compound  space group  system  method  result  experimental value
beta-MoSi₂  -  Cu-for-Mo substitution, 1 in 9  r2SCAN  unit cell dimension a 4.603 angstrom; c-axis lattice parameter 6.538 angstrom; average distance from the dopant site to its 10 nearest neighbors 2.619 angstrom; volumetric strain based on volume per atom 0.538 %  -
B20 MnSi  P2₁3  -  PBEsol  unit cell dimension a 4.471 angstrom; density ρ 6.172 g/cc; average nearest-neighbor distance 2.259 angstrom; mean interatomic distance between silicon and its 13 nearest neighbouring atoms 2.567 angstrom  a = 4.56 Å (cubic), density = 5.9 g/cm³ (given as specific gravity)
GdTe₂  P4/nmm  -  PBEsol  unit cell dimension a 4.391 angstrom; c-axis lattice parameter 8.833 angstrom; density ρ 8.045 g/cc; average nearest-neighbor distance 3.148 angstrom; mean interatomic distance between gadolinium and its 9 nearest neighbouring atoms 3.230 angstrom  -
Li₄Cl₃Br  Pm3̄m  -  HSE06  unit cell dimension a 5.213 angstrom  -